Calculated properties

- Cd1 Ga8 Mg15 N32 P8 (No. 1): r2SCANh formation energy per atom -0.95 eV per atom
- B3 aluminum arsenide: r2SCAN+D4 formation energy per atom -0.61 eV per atom; vs experiment: formation enthalpy = -0.603 eV/atom (298 K)
- NaTl-type LiZn (Fd-3m): DFT-PBEsol formation energy per atom -0.20 eV per atom
- Bi3 O6 Y1 (No. 206): DFT-r2SCAN formation energy per atom -1.85 eV per atom
- TaSb2 (C2/m): DFT-r2SCAN formation energy per atom -0.17 eV per atom
- Cu2 Ge1 S1 Te2 (No. 44): r2SCAN+rVV10 formation energy per atom -0.16 eV per atom
- As7 Au1 F48 N8 O16 (No. 2): r2SCAN+rVV10 formation energy per atom -1.60 eV per atom
- Cu6 Pt1 (No. 148): DFT-r2SCAN formation energy per atom -0.09 eV per atom
- Cu1 O1 Sc3 (No. 221): r2SCAN+rVV10 formation energy per atom -1.40 eV per atom
- GdBCO (gadolinium barium copper oxide): DFT-r2SCAN formation energy per atom -2.03 eV per atom
- Ca24Ti3GeO32 (Pm-3m): r2SCANh formation energy per atom -3.21 eV per atom
- Sc5 Si1 Te5 (No. 12): r2SCAN+rVV10 formation energy per atom -1.31 eV per atom
- Ag1 Al2 Ga1 (No. 166): DFT-r2SCAN formation energy per atom 0.02 eV per atom
- Ba12 Cu1 Pd5 (No. 12): r2SCAN+rVV10 formation energy per atom -0.33 eV per atom
- orthorhombic holmium chromite: r2SCAN+rVV10 formation energy per atom -3.31 eV per atom
- CuAgBe4 (F-43m): DFT-r2SCAN formation energy per atom -0.04 eV per atom
- Cr1 Rh1 Ti2 (No. 123), non-spin-polarized: DFT-r2SCAN formation energy per atom -0.43 eV per atom
- MgAl8 (I4/mmm): r2SCAN+rVV10 formation energy per atom 0.02 eV per atom
- Ba2 Zn1 (No. 139): vdW-DF3-opt2 formation energy per atom -0.18 eV per atom
- La5 O12 Ta2 (No. 12): DFT-r2SCAN formation energy per atom -3.56 eV per atom
- Cu3 Ga1 Te4 (No. 31): r2SCAN+rVV10 formation energy per atom -0.18 eV per atom
- Ag1 Ba1 La1 Se3 (No. 63): r2SCAN+rVV10 formation energy per atom -1.87 eV per atom
- Ni2 Sc2 Sn1 (No. 127): DFT-PBEsol formation energy per atom -0.64 eV per atom
- S7 Y5 (No. 12): DFT-r2SCAN formation energy per atom -2.40 eV per atom
- Ga1 O6 Sb3 (No. 36): DFT-HSE06 formation energy per atom -1.31 eV per atom
- thorium orthosilicate (No. 14): r2SCAN+rVV10 formation energy per atom -3.67 eV per atom; vs experiment: formation enthalpy = -2110.8 kJ/mol (huttonite, 298.15 K)
- Ag3 Sn1 Te4 (No. 121): r2SCAN+rVV10 formation energy per atom -0.09 eV per atom
- Zn2GeO4 (R-3): DFT-HSE06 formation energy per atom -1.67 eV per atom
- Cd1 Gd1 In2 (No. 63): DFT-r2SCAN formation energy per atom -0.44 eV per atom
- Nb1 Rb3 Se2 Te2 (No. 42): r2SCAN+rVV10 formation energy per atom -1.14 eV per atom
- Pb1 Tb2 Te1 (No. 166): DFT-r2SCAN formation energy per atom -1.21 eV per atom
- Cs1 Hg1 Se3 Y1 (No. 63): r2SCAN+rVV10 formation energy per atom -1.47 eV per atom